According to r²SCAN+rVV10, the Al-terminated Nb2AlC(0001)–Cu(001) interface has an equilibrium interface separation d_eq of 1.91 Å.
According to DFT-r2SCAN, a crystalline HfN/amorphous Al2O3 gate stack, with 4.5 interfacial O atoms per nm² (remark: a learned potential made the glass; this method failed its lab check) has an effective work function (EWF) of 3.929 eV.